Simulation summary

Task: estimate the PBE result for triclinic ZrTiSi2N4O2 in P1 (remark: doubtful: the cell and its end members may not have kept one structure).
Answer: alloy formation enthalpy from the Cc parent compounds TiSiN2O and ZrSiN2O 13.12 meV per atom